Computed values

| Crystal | Theory | Ta-Cl distance (reacting bond in the first reactant) [Å] | Ta-Cl Mayer bond order (reacting bond in the first reactant) | Hirshfeld charge on the Ta in the first reactant [e] | H-I distance (reacting bond in the second reactant) [Å] | H-I Mayer bond order (reacting bond in the second reactant) |
|---|---|---|---|---|---|---|
| gas-phase conversion of TaCl4I to TaCl3I2 via protonolysis by HI with release of HCl | ωB97X-D3(BJ) | 2.31 | 1.16 | 0.54 | 1.61 | 0.99 |